First-principles data

At the hybrid DFT (HSE06) level, chlorine at an interstitial site in In4AsP3 [P-43m, cubic] (alloy with ordered site occupancies) shows a d_NN(Cl–P) at q = +1 of 2.12 angstrom.